DFT results

crystal, symmetry, theory, reflectance (450 nm) [%], reflectance (550 nm) [%], reflectance (633 nm) [%], reflectance (650 nm) [%]
Mg2Au2Al3, C2/m, r2SCAN meta-GGA, 64, 61, 65, 65